First-principles data

1. NiSi (nickel monosilicide) (space group No. 62), Os diffusion by exchange with a vacancy, Ni-substitutional, in a pair with V_Ni, axes chosen so that c > a > b, rich limits at Δμ_i = 0 or zero vacancy formation energy, whichever is reached first, without other compounds: RPBE on r2SCAN geometries (remark: the same calculation in r2SCAN missed its lab check; diffusion in real samples may be far faster) activation energy of diffusion with equilibrium vacancies (Ni-rich) 4.72 eV, activation energy of diffusion with equilibrium vacancies (Si-rich) 3.79 eV
2. Al8SbAs7 (space group F-43m), interstitial H, an ordered alloy: r2SCAN with HSE06 band edges (remark: a lower state may be missing) highest stable charge 1 e, lowest stable charge -1 e
3. (101) surface of α-cristobalite SiO2 with a single-silanol density of 4.9 nm⁻², Cl atom (in C6H18ClSb2Si2; bonded to Sb) of the adsorbed product of the step O-SbCl2* + Sb(SiMe3)3 → O-SbCl(Sb(SiMe3)2)* + SiMe3Cl (earlier: SbCl3 binds at O-H and loses Cl as HCl), surface coverage 0.61 nm⁻²: r2SCAN+rVV10 (remark: the product may have lower forms) bond length Cl-Sb 2.44 Å, height above the adsorbate-free surface's top heavy atom 2.2 Å
4. non-crystalline In-Zn oxide of metal composition In:Zn = 2:1, O atom (neighbours In at 2.14 Å (which has 5 O), In at 2.23 Å (6 O), In at 2.30 Å (6 O), In at 2.33 Å (4 O); 2.84 Å from the defect) at an O vacancy with one H 3.3 Å away (charge 0; as H on metal; the missing O was bonded to 1 In and 2 Zn; the metals nearest to the vacant site are In at 2.0 Å, In at 2.0 Å, In at 2.6 Å, In at 2.7 Å and In at 3.8 Å): HSE06 on r2SCAN geometries (remark: not checked against measurements; a learned potential made the glass; it may ionize in a larger cell; this form is never the stable one in HSE06) isotropic ¹⁷O hyperfine coupling -54.1 MHz, principal ¹⁷O hyperfine value (smallest in size) -44.8 MHz, principal ¹⁷O hyperfine value (middle in size) -45.3 MHz, principal ¹⁷O hyperfine value (largest in size) -72.3 MHz
5. the first transition state in the aqueous oxidation of the Si-Si bond of SiH2-Si on an edge of a ten-atom cage cut from silicon and capped with H, as on a (100) face (a cluster model of silicon) by peracetic acid with HF, 3 further explicit waters, etchant at 1 mol/L, its parts already together, multistep oxidation; at this point: Si-O forms: B3LYP-D4/C-PCM Si-Si distance (bond to the leaving group) 2.347 Å, magnitude of the imaginary frequency 84 cm-1, Si-O distance (forming bond) 2.432 Å, angle between the forming bond and the bond to the leaving group 78 degrees
6. an O vacancy with added H near the interface of amorphous La2O3 on amorphous SiO2, 0.3 Å into the amorphous SiO2 from interface 1: r2SCAN meta-GGA (remark: one site in one model; includes a wider rearrangement of the stack; its depth differs with its charge; not checked against measurements) binding energy (positive if bound) relative to interstitial H 3.5 Å into the amorphous SiO2 (Fermi level at the CBM of amorphous La2O3) 0.27 eV
7. the reactant complex of the gas-phase protolysis Hf(NH2)3F + NH3 → Hf(NH2)4 + HF, singlet: ωB97X-D3(BJ) entropy at 298 K and 1 bar relative to the separated reactants -134.5 J/(mol K), total Hirshfeld charge on the first reactant's atoms -0.25 e
8. reaction Ru(PhEt)(chd)* → Ru(PhEt)* + chd* on Ru(10-15), PhEt: ethylbenzene, chd: 1,3-cyclohexadiene: harmonic transition-state theory on optB88-vdW//rev-vdW-DF2 (remark: the same calculation in rev-vdW-DF2 missed its lab check on barriers; an adsorbate's ring lies on the surface, and has nearly left its metal) log10 of the backward rate constant in s⁻¹ (300 °C, per site at unit coverages) 1.0
9. the reaction MoBr* → Mo* + Br* on Si-terminated hexagonal MoSi2(10-11): optB88-vdW//rev-vdW-DF2 (remark: the same calculation in rev-vdW-DF2 missed its lab check; no saddle, and the path may rise further) energy of the proposed path's top above the adsorbed reactant 0.72 eV
10. monolayer TaOFCl in the NbOI2 structure, F on the upper side and Cl on the lower side, after relaxation of an initially polar structure: HSE06 on r2SCAN+rVV10 geometries (remark: not checked against measurements; it has no polar well) valence band maximum relative to the vacuum above (at S) -6.882 eV, conduction band minimum relative to the vacuum above (at Y) -5.262 eV
11. amorphous In-Ga-Zn-O (In:Ga:Zn = 1:4:1), O atom (neighbours Ga at 1.80 Å (which has 4 O), Ga at 1.83 Å (5 O); 2.92 Å from the defect) at an O vacancy holding one H (charge -1; as H on metal; the missing O was bonded to 3 Ga; nearest metals Ga at 1.7 Å, Ga at 1.7 Å, Ga at 1.7 Å, Ga at 3.5 Å and Ga at 3.7 Å): r2SCAN meta-GGA (remark: not checked against measurements; a learned potential made the glass; metals trap two of the electrons, and in HSE06 such forms are almost never as stable as charge +1; without the cell's charged background, about 0.2 eV higher per unit of positive charge; with the core hole its sign may differ) initial-state O 1s binding-energy shift (relative to its element's mean in the defect-free film) -1.20 eV, initial-state O 1s binding-energy shift (relative to the same atom without the defect) -0.86 eV
12. clean strained Si(001)-(2×1), ε_∥ = +1.5%, neutral Pb atom on Si's site, 2.44 nm² slab cell: r2SCAN+rVV10 mean length of the Pb atom's bonds to the host (in the ninth atomic layer) 2.59 Å
13. BiSbTe3 (space group No. 10), Pt dopant on a Bi site, ordered alloy: r2SCAN+rVV10 Bader charge of the Pt atom (defect charge +1) -0.27 e, Bader charge of the Pt atom (defect charge 0) -0.27 e, Bader charge of the Pt atom (defect charge -1) -0.32 e
14. P-substituted ZnO (P63mc, Zn-site dopant fraction 1.39%, dopant density 5.9×10²⁰ cm⁻³), periodic array of neutral dopants, at the undoped r2SCAN lattice, a competing form, site symmetry m: r2SCAN meta-GGA (remark: not checked against measurements) energy relative to the preferred form with site symmetry 3m 0.47 eV, mean nearest-neighbor distance of P 1.986 Å, shortest nearest-neighbor distance of P 1.655 Å, longest nearest-neighbor distance of P 2.973 Å, displacement of P from the lattice site 0.05 Å
15. a-HfO2/a-InGa3Zn2O8 stack, In atom (bonded to 5 O at 2.07 to 2.33 Å; 2.9 Å from the defect's centre; 2.2 Å into the amorphous InGa3Zn2O8 from the interface) at a Ga vacancy with added 2 H (charge -1; 2.9 Å into the amorphous InGa3Zn2O8 from the interface) in a stack: r2SCAN ΔSCF on HSE06 geometries (remark: atoms' shifts narrowly missed their lab check; one small model of the interface; includes a wider rearrangement of the stack) core-level In 3d binding-energy shift (relative to the same atom without the defect) -0.07 eV
16. hydroxylated (-111) surface of monoclinic HfO2 with 2.3 terminal and 2.3 bridging OH groups per nm², O atom (in COS; bonded to C, and to Hf of the surface; accepting an H bond from O) of reacted COS (turned into CHO2S (with OH from the slab, on Hf)), surface coverage 0.76 nm⁻²: r2SCAN ΔSCF on r2SCAN+rVV10 geometries (remark: not checked against measurements; other products may be lower) core-level O 1s binding-energy shift (relative to O bonded to C in gaseous COS) -2.91 eV, initial-state part of the O 1s shift (relative to O bonded to C in gaseous COS) -1.15 eV, final-state (screening) part of the O 1s shift (relative to O bonded to C in gaseous COS) -1.76 eV
17. gaseous Ga(NEt2)3, name: tris(diethylamido)gallium: G0W0@ωB97X-D3(BJ)//ωB97X-D3(BJ) binding energy of occupied level 1 (counted from the highest, with levels of like energy grouped) 7.6 eV
18. CH3CHOH on Ir(111) in the presence of preadsorbed EtCp (1.9 ligands/nm²), simulation cell of 1.61 nm² in the surface plane: rev-vdW-DF2 (remark: this method missed its lab check on clean surfaces; the clean surface's cell may differ in width) change in adsorption energy from the clean surface (positive if weaker) 0.18 eV
19. clean (111) surface of aluminum, Si atom (in Cl2HSi; bonded to H and 2 Cl, and to Al of the surface) of reacted SiHCl3 (split into Cl2HSi (on Al) and Cl (on Al)), surface coverage 0.91 nm⁻²: r2SCAN ΔSCF on r2SCAN+rVV10 geometries (remark: not checked against measurements; other products may be lower) core-level Si 2p3/2 binding-energy shift (relative to Si bonded to H and 3 Cl in gaseous SiHCl3, after adding the adsorbate-free surface's work function) -4.42 eV, initial-state part of the Si 2p3/2 shift (relative to Si bonded to H and 3 Cl in gaseous SiHCl3, after adding the adsorbate-free surface's work function) -1.57 eV, final-state (screening) part of the Si 2p3/2 shift (relative to Si bonded to H and 3 Cl in gaseous SiHCl3, after adding the adsorbate-free surface's work function) -2.85 eV
20. R3m InGaZnO4 with 6.25% of the O atoms replaced by I (3.1×10²¹ cm⁻³), Ga and Zn on distinct layers, neutral supercell dopants, site coordinated by 1 Ga + 3 Zn, host r2SCAN lattice constants, SOC neglected: TASK on r2SCAN geometries (remark: not checked against measurements) computed band gap of the undoped host 2.669 eV
21. adsorbate-free Pt(111), reaction OH* → O* + H* (ligand's decomposition on a metal; following H2O → OH* + H), 1.07 nm² slab cell: r2SCAN+rVV10 (remark: not checked against measurements; its electronic state is in doubt) reaction energy 0.22 eV, reaction energy (to the product, at the best site found) -0.04 eV
22. a free-standing (100) film of 6 cation layers cut from polar orthorhombic (Pca21) HfO2, polar axis c, 1×2 cell, bare, doped with 1 Mg for Hf and 1 O vacancy per 51 Å² cell, dopants in the middle layers: one-shot HSE06 on r2SCAN+rVV10 orbitals and geometries (remark: not checked against measurements; the doped film is only metastable; the k-mesh can miss a band edge) ionisation energy (face with the higher vacuum level) 8.45 eV, ionisation energy (face with the lower vacuum level) 8.22 eV, electron affinity (face with the higher vacuum level) 3.17 eV, electron affinity (face with the lower vacuum level) 2.94 eV, computed band gap (counting any surface states) 5.27 eV
23. hexagonal gallium(III) nitride, Li dopant on a Ga site adjacent to an O dopant on a N site, net spin moment: 1 μB for charge 0, 0 μB for charge -1: r2SCAN meta-GGA (remark: such energies were too low in their lab check) vertical emission energy if radiative (electron capture at charge 0) 1.57 eV, vertical photoionization energy (hole release from charge 0) 0.79 eV
24. diffusion of the pair of substitutional S and a vacancy on Ni sites along the coincidence interface of NiAl(110) with Si-terminated 3C-SiC(111), 10:14 coincidence cell, rotation angle 10.9°, SiC strained by 1.4% and -0.6%: RPBE (remark: the same calculation in r2SCAN missed its lab check; an idealized interface) migration barrier (along [001]) 3.10 eV, migration barrier (along [1-10]) 3.10 eV, migration barrier in the easiest direction minus the bulk's 0.63 eV, migration barrier in the easiest direction minus the bulk's, plus the segregation energy -1.70 eV